LaAlGe in No. 109 was studied in revPBE (remark: doubtful), where its density of states N(E) averaged over approximately EF ± 0.2 eV equals 0.245 states/eV per atom.